Simulation summary

amorphous HfO2, interstitial Br, mean over sites | HSE06 (remark: this method missed its lab check; a learned potential made the glass; only 1 of 6 sites gave a value) | vertical level position in the gap measured from EV, charge change -1 to 0: 0.67 eV | vertical trap depth below the conduction band edge for q = -1 → 0: 4.96 eV
amorphous GeO2, Al on Ge's site, mean over sites | HSE06 (remark: this method missed its lab check; a learned potential made the glass) | vertical level position in the gap measured from EV, charge change 0 to -1: 3.26 eV | vertical trap depth below the conduction band edge for q = 0 → -1: 1.96 eV | vertical level position in the gap measured from EV, charge change -1 to 0: 0.48 eV | vertical trap depth below the conduction band edge for q = -1 → 0: 4.75 eV
melt-quenched amorphous Al2O3, Ag at an interstitial site, mean over sites | HSE06 (remark: this method missed its lab check; a learned potential made the glass; only 3 of 6 sites gave a value) | vertical level position in the gap measured from EV, charge change +3 to +2: 1.01 eV | vertical trap depth below the conduction band edge for q = +3 → +2: 4.36 eV
amorphous MgAl2O4, interstitial Ag, mean over sites | HSE06 (remark: this method missed its lab check; a learned potential made the glass; often inside a band) | vertical level position in the gap measured from EV, charge change 0 to -1: 5.28 eV | vertical trap depth below the conduction band edge for q = 0 → -1: -0.11 eV
melt-quenched amorphous Y2O3, Si on the O site, mean over sites | HSE06 (remark: this method missed its lab check; a learned potential made the glass) | vertical level position in the gap measured from EV, charge change -1 to 0: 2.28 eV | vertical trap depth below the conduction band edge for q = -1 → 0: 2.96 eV | vertical level position in the gap measured from EV, charge change -1 to -2: 4.70 eV | vertical trap depth below the conduction band edge for q = -1 → -2: 0.54 eV | vertical level position in the gap measured from EV, charge change -2 to -1: 3.07 eV | vertical trap depth below the conduction band edge for q = -2 → -1: 2.13 eV
melt-quenched amorphous SiO2, La on the Si site, mean over sites | HSE06 (remark: this method missed its lab check; a learned potential made the glass; HSE06 spreads holes too much in silica) | vertical level position in the gap measured from EV, charge change 0 to -1: 4.62 eV | vertical trap depth below the conduction band edge for q = 0 → -1: 2.87 eV | vertical level position in the gap measured from EV, charge change -1 to 0: 1.24 eV | vertical trap depth below the conduction band edge for q = -1 → 0: 6.25 eV
melt-quenched amorphous Al2SiO5, O vacancy, mean over sites | HSE06 (remark: this method missed its lab check; a learned potential made the glass; HSE06 spreads holes too much in silica; often inside a band) | vertical level position in the gap measured from EV, charge change 0 to +1: -0.04 eV | vertical trap depth below the conduction band edge for q = 0 → +1: 5.78 eV | vertical level position in the gap measured from EV, charge change -1 to -2: 6.74 eV | vertical trap depth below the conduction band edge for q = -1 → -2: -1.00 eV
melt-quenched amorphous ZrO2, Fe at an interstitial site, mean over sites | HSE06 (remark: this method missed its lab check; a learned potential made the glass; only 2 of 6 sites gave a value) | vertical level position in the gap measured from EV, charge change +3 to +4: -0.57 eV | vertical trap depth below the conduction band edge for q = +3 → +4: 5.76 eV
melt-quenched amorphous Si2N2O, Ti on the Si site, mean over sites | HSE06 (remark: this method missed its lab check in oxides; a learned potential made the glass; only 2 of 6 sites gave a value) | vertical level position in the gap measured from EV, charge change -1 to -2: 4.93 eV | vertical trap depth below the conduction band edge for q = -1 → -2: -0.27 eV
melt-quenched amorphous Ta2O5, Hf on the Ta site, mean over sites | HSE06 (remark: this method missed its lab check; a learned potential made the glass) | vertical level position in the gap measured from EV, charge change 0 to -1: 2.68 eV | vertical trap depth below the conduction band edge for q = 0 → -1: 2.21 eV
melt-quenched amorphous La2Si2O7, P on the La site, mean over sites | HSE06 (remark: this method missed its lab check; a learned potential made the glass; often inside a band) | vertical level position in the gap measured from EV, charge change +1 to +2: 0.00 eV | vertical trap depth below the conduction band edge for q = +1 → +2: 5.84 eV
melt-quenched amorphous Ga2O3, P on the O site, mean over sites | HSE06 (remark: this method missed its lab check; a learned potential made the glass; often inside a band) | vertical level position in the gap measured from EV, charge change 0 to -1: 3.56 eV | vertical trap depth below the conduction band edge for q = 0 → -1: 0.19 eV